{"formula": "the aqueous cleavage of the Si-O bond of Si(OSiH3)2F-OSiH3 (a cluster model of SiO2) by acid hydrolysis with H3O⁺", "case": "3 further explicit waters, etchant at 1 mol/L, associative path", "xc": "PBE0-D3(BJ)/SMD//B3LYP-D4", "remark": "this method missed its lab check; probably too high, as the hydronium must stay beside the bond", "G(first intermediate, adduct) − G(separated reactants) at 25 °C [kJ mol⁻¹]": 76.5, "free energy of the second transition state (2 hydrogen transfers) with respect to the isolated reactants at 25 °C [kJ mol⁻¹]": 90.0, "relative Gibbs energy of the adduct INT2 (25 °C, separated reactants as zero) [kJ mol⁻¹]": 82.1, "G(INT3, adduct) − G(separated reactants) at 25 °C [kJ mol⁻¹]": 82.2}
{"formula": "wurtzite AlN", "sg": "P63mc", "case": "Ti on Al's site next to interstitial H, charge -2, spin 1, about Cs symmetry, nucleus: Al with 4 N at 1.85 to 1.90 Å, 3.13 Å from the atom with the most spin", "xc": "r2SCAN on HSE06 geometries", "²⁷Al quadrupolar coupling constant [MHz]": -3.21, "Voronoi spin population of the atom [electrons]": 0.008}
{"formula": "amorphous In-Zn-O with In:Zn = 2:1", "case": "In atom (with a share of the trapped electrons; neighbours O at 2.20, 2.22, 2.23 and 2.40 Å; nearest metal In at 2.94 Å; 3.37 Å from the defect) at interstitial H (charge -1; as a hydroxyl; nearest metals In at 2.4 Å, In at 2.7 Å, In at 2.7 Å, In at 3.3 Å and In at 3.4 Å)", "xc": "HSE06 on r2SCAN geometries", "remark": "such values missed their lab check, which had only other elements; a learned potential made the glass; it may ionize in a larger cell; metals trap two of the electrons, and in HSE06 such forms are almost never as stable as charge +1", "nuclear quadrupole interaction constant C_Q(¹¹⁵In) [MHz]": 231, "quadrupole asymmetry parameter η": 0.43}
{"formula": "prereaction complex for the ligand exchange MoF₅(g) + SiH₂Cl₂(g) → MoHF₄(g) + SiHCl₂F(g)", "case": "doublet", "xc": "PBE0-D3(BJ)//ωB97X-D3(BJ)", "remark": "not checked against measurements", "relative enthalpy ΔH at 298 K (isolated reactants taken as zero) [kJ mol⁻¹]": -27.8}
{"formula": "amorphous In-Ga-O with In:Ga = 1:5", "case": "O atom (bonded to 1 In and 2 Ga; 2.92 Å from the defect) at an O vacancy holding one H (charge +1; as H on metal; the missing O was bonded to 3 Ga; nearest metals Ga at 1.9 Å, Ga at 2.1 Å, Ga at 2.4 Å, Ga at 3.4 Å and Ga at 3.6 Å)", "xc": "r2SCAN", "remark": "not checked against measurements; a learned potential made the glass; includes a lasting rearrangement of the glass; without the cell's charged background, about 0.2 eV higher per unit of positive charge; with the core hole its sign may differ", "initial-state contribution to the O 1s binding energy shift from the average over O atoms in the defect-free film [eV]": -0.09, "defect-induced initial-state shift in the O 1s binding energy of the same atom [eV]": 0.29}
{"formula": "Ru(0001) slab with an ordered (2×2) overlayer of O adatoms in threefold hcp positions (¼ monolayer)", "case": "surface Ru atom (bonded to O and 9 Ru, and to N of the adsorbate; 1.0 Å below the adsorbate-free surface's top heavy atom; one of 2 alike) beside intact adsorbed Mo(NtBu)2(NMe2)2, coverage 0.57 per nm²", "xc": "PBEsol ΔSCF on r2SCAN+rVV10 geometries", "remark": "its lab check passed, but had no case like this", "Ru 3d5/2 binding energy (referenced to the Fermi level, calibrated to one measured line) [eV]": 280.13, "Ru 3d5/2 relative binding energy (substrate line set to zero) [eV]": 0.14}
{"formula": "wurtzite GaN", "sg": "P63mc", "case": "Sc on Ga's site next to interstitial N, charge +1, spin 1, about Cs symmetry, nucleus: N with 1 N at 1.26 Å, 1 Ga at 1.93 Å and 1 Sc at 2.12 Å, part of the defect and with the most spin", "xc": "HSE06", "¹⁴N A-tensor eigenvalue of smallest magnitude [MHz]": -12.2, "¹⁴N principal hyperfine coupling constant (middle by magnitude) [MHz]": 13.0, "largest-magnitude principal component of the nitrogen-14 hyperfine interaction [MHz]": 34.3, "core polarisation term of the ¹⁴N isotropic HFCC [MHz]": -23.0}
{"formula": "Ir", "sg": "Fm-3m", "case": "randomly placed Ge atoms on Ir sites, 12.0 per 100 lattice sites", "xc": "PBEsol", "volumetric mass density [g/cm^3]": 20.8, "volume dilatation referred to a perfect lattice of as many sites (uncertain by no less than 0.5 percentage points) [%]": 0.6}
{"formula": "bare InP(110)", "case": "reaction Mg(C5H5)2(g) → MgC5H5* + C5H5* (dissociative adsorption; MgC5H5 goes to the In atom and C5H5 to the P atom) at two top atoms that face each other across a trough (bare In and bare P), 1.47 nm² cell", "xc": "transition-state theory on rev-vdW-DF2//r2SCAN+rVV10", "remark": "r2SCAN+rVV10 missed its lab check on barriers; a lower path may exist", "decadic logarithm of the kinetic constant in 1/s for an intermediate crossing the barrier at 400 °C": 3.5, "decadic logarithm of the kinetic constant in 1/s for an intermediate crossing the barrier at 550 °C": 5.0, "decadic logarithm of the kinetic constant in 1/s for an intermediate crossing the barrier at 700 °C": 6.0}
{"formula": "α-Al₂O₃", "sg": "R3̄c", "case": "silver at an interstitial site, charge 0, spin 1/2, about C3 symmetry, nucleus: Al with 3 O at 1.78 Å and 1 Ag at 2.17 Å, with the most spin", "xc": "PBEsol on HSE06 geometries", "remark": "this charge is never the stable one", "²⁷Al quadrupolar coupling constant [MHz]": -15.4, "Voronoi spin population of the atom [electrons]": 0.246}
{"formula": "(101) face of α-cristobalite (SiO₂) bearing 4.9 single silanols (≡Si–OH) per square nanometre", "case": "reaction O-SiH2(NEt2)* + OH → O-SiH2(NEtCHMe)* + H2O (hydrogen abstraction by a radical; following O-H* + SiH2(NEt2)2 → O-SiH2(NEt2)* + HNEt2; the grafted Si is bonded to one O of the surface), 1.63 nm² cell", "xc": "rev-vdW-DF2//r2SCAN+rVV10", "remark": "not checked against measurements", "energy of reaction ΔE_r (reactants and products both separated) [eV]": -1.25, "ΔE (separated reactants → adsorbed products, before desorption) [eV]": -1.49, "ΔE for desorption of the volatile product [eV]": 0.24}
{"formula": "beta-Ga₂O₃", "case": "nitrogen substitutional on oxygen adjacent to the oxygen vacancy, on the O site with 4 Ga neighbours at a mean 2.01 Å and the O site with 4 Ga neighbours at a mean 2.01 Å, net spin 1 μB at charge +2 and 0 μB at charge +1, in a metastable form at charge +2", "xc": "r2SCAN", "remark": "such barriers missed their lab check, and real ones can be far lower", "classical electron capture barrier at charge +2 from the configuration coordinate diagram [eV]": 0.35}